Sr3CoNbO7 (I41cd) | r2SCAN+U | formation energy: -2.83 eV per atom